First-principles data

## 4H-silicon carbide, Ta(C), 4H phase, Ta displaced from the quasi-cubic C site on relaxation, +1 charge state, 1×10²⁰ defects per cm³, without phonon-electron scattering, at 300 K in the relaxation time approximation
r2SCAN + T-matrix and Boltzmann transport results
remark: this method missed its lab check on dopants that give free carriers; the defect's scattering is probably a little low
cut-off frequency below which phonon modes account for 50% of the lattice heat conduction: 2.3 THz
MFP at the 50% point of the phonon thermal conductivity accumulation function: 380 nm